K<sub>2</sub>NaGaP<sub>2</sub> (Ibam) (gap: HSE06, wavelength: 589, thickness: 500) was studied in r²SCAN with independent particles and HSE06's gap, at 589 nm, where its real part of the refractive index at 589 nm (provided the direct gap exceeds the photon energy) equals 2.81 and its optical birefringence at λ = 589 nm (provided ħω is below the direct bandgap) equals 0.182. Within a calculation of effective masses (r²SCAN on HSE06+D3's structure, without spin-orbit coupling), MoSeS (P-6m2) (remark: or more) is found to have a maximum directional electron effective mass of 50 m0. Within DFT-r2SCAN, B1 ScS is found to have a theoretical density of 3.62 g/cm³, a formation energy ΔE<sub>cp</sub> relative to the most competing phases of 16 meV/atom, an E<sub>coh</sub> per atom of 5.60 eV per atom and an electronic DOS g(E<sub>F</sub>) of 0.51 per eV per atom. In experiments on it, the density is 3.59 g/cm³ (pycnometry). SrPd<sub>2</sub>Al<sub>2</sub> (I4/mmm) was studied in DFT-r2SCAN, where its theoretical density equals 5.72 g/cm³, its formation energy ΔE<sub>cp</sub> relative to the most competing phases equals 58 meV/atom, its E<sub>coh</sub> per atom equals 4.16 eV per atom and its electronic DOS g(E<sub>F</sub>) equals 0.51 per eV per atom. Within DFT-PBEsol, Li<sub>2</sub>MgAl<sub>3</sub> (I4<sub>1</sub>/amd) is found to have a cell volume per atom of 17.0 A^3/atom. Within r²SCAN+rVV10, TlF (Pmmn) is found to have a net magnetization of 0.00 μB/atom. Within DFT-r2SCAN, TiWO4 (C2/m) is found to have a cell volume per atom of 10.7 A^3/atom. Li<sub>2</sub>Sr<sub>3</sub>SnSb<sub>4</sub> (I-42d) was studied in DFT-r2SCAN, where its net magnetization equals 0.00 μB/atom. Within DFT-HSE06, PbHSeBr (C2/m) is found to have a calculated lowest direct bandgap of 2.45 eV. Within r²SCAN+U, K<sub>2</sub>LiCrF<sub>6</sub> (Fm-3m) is found to have an enthalpy of formation of -3.18 eV per atom. Within DD-r²SCANH with spin-orbit coupling, CsHg(CO<sub>3</sub>)F (P-6) is found to have a bandgap difference (lowest direct − fundamental, DD-r2SCANH) of 1.17 eV. KRh2As2 (I4/mmm) was studied in r²SCAN+rVV10, where its theoretical density equals 6.26 g/cm³, its formation energy ΔE<sub>cp</sub> relative to the most competing phases equals -116 meV/atom, its E<sub>coh</sub> per atom equals 4.43 eV per atom and its electronic DOS g(E<sub>F</sub>) equals 0.29 per eV per atom.